Calculated properties

Crystal; Functional; Remark; Result
amorphous Ga50In31W19 oxide; r2SCAN+rVV10; a learned potential made the glass; mass per unit volume 6.07 g/cc
Mg₀.₆₄Si₀.₃₆OxNy glass (N/(N+O) = 0.17); a learned potential; -; "mass per unit volume 2.827 g/cc; total atom concentration 84.689 atoms/nm³; average cation coordination number 4.533"
amorphous Zn16Te84 oxide; r2SCAN+rVV10; a learned potential made the glass; "density (d) 5.509 g/cc; Young's modulus (Y) 41.943 GPa; average cation coordination number 4.118; average bond length 1.970 angstrom; formation energy per atom (E_form) -1.148 eV atom⁻¹"
non-crystalline Mg₅₅W₄₅; r²SCAN; a learned potential made the glass; "density (d) 8.208 g/cc; average coordination number 12.34; average bond length 3.003 angstrom; formation energy per atom (E_form) 0.392 eV atom⁻¹"